crystal; method; vertical offset of Co above the highest atoms of the clean substrate [Å]; Co off-centering distance [Å]; r(Co–nearest Ir) [Å]; q_Bader(Co) [e]; change in the slab's magnetic moment [μB]; maximum host-atom displacement [Å]
single Co_Ir defect on a site 0.7 Å under the stepped (211) surface of Ir; rev-vdW-DF2; -0.78; 0.07; 2.59; 0.42; 2.3; 0.08